{"compound": "amorphous HfO2 with 6.7×10¹⁴ OH/cm²", "system": "reaction SiMe2(nOct)(NMe2) → SiMe2(nOct)* + NMe2* (SiMe2(nOct)(NMe2) = (dimethylamino)dimethyl(octyl)silane), supercell area 2.39 nm², p_gas = 10 Pa", "method": "transition-state theory on rev-vdW-DF2//r2SCAN+rVV10", "remark": "this method missed its lab check on sticking probabilities; includes a rearrangement of the surface; one patch of a glass that a learned potential made; with estimated vibrations", "log10 of the rate constant of the reaction from the adsorbed state in s⁻¹ (250 °C)": -5.8}